Calculated properties

When an O atom (bonded to H and C) of intact adsorbed EtCOOH on uncovered (111) face of iridium (areal coverage of 0.98 per square nanometer) is calculated with PBEsol ΔSCF on r²SCAN+rVV10 geometries (remark: not checked against measurements), the core-level O 1s binding-energy shift (relative to O bonded to H and C in gaseous EtCOOH, after adding the adsorbate-free surface's work function) is -1.36 eV.